Computed values

| Crystal | Space group | Functional | Volume [Å³ per atom] |
|---|---|---|---|
| TaSrO₂ | C2/m | vdW-DF-C09 | 13.1 |